Computed values

S on Si's site next to Sb on Si's site in diamond cubic Si (space group Fd-3m) (charge 0, spin 1/2, about C3v symmetry, nucleus: Si with 4 Si at 2.36 to 2.37 Å, 5.87 Å from the atom with the most spin, mean of 6 alike) was studied in PBEsol on HSE06 geometries (remark: the cell is far too small for this state; the isotropic part lacks core polarization), where its ²⁹Si isotropic hf coupling (Axx + Ayy + Azz)/3 equals -19.8 MHz and its axial spin-dipolar term b of the ²⁹Si A-tensor (A∥ = a_iso + 2b) equals -0.33 MHz.

A silicon–silicon defect pair (SiC–SiC) in 4H-SiC (4H polytype, charge +1, spin 1/2, on the hexagonal site of C and the hexagonal site of C, about Cs symmetry, nucleus: Si with 4 C at 1.85 to 1.90 Å, 3.72 Å from the atom with the most spin, mean of 2 alike) was studied in PBEsol on HSE06 geometries (remark: the isotropic part lacks core polarization), where its ²⁹Si isotropic hf coupling (Axx + Ayy + Azz)/3 equals -5.88 MHz and its axial spin-dipolar term b of the ²⁹Si A-tensor (A∥ = a_iso + 2b) equals -0.98 MHz.

A phosphorus–magnesium defect pair (PSi–MgSi) in beta-Si₃N₄ (charge +1, spin 1, about C1 symmetry, nucleus: Si with 4 N at 1.71 to 1.74 Å, 1.74 Å from the atom with the most spin) was studied in HSE (remark: the isotropic part lacks core polarization), where its ²⁹Si isotropic hf coupling (Axx + Ayy + Azz)/3 equals 13.9 MHz and its axial spin-dipolar term b of the ²⁹Si A-tensor (A∥ = a_iso + 2b) equals 0.16 MHz.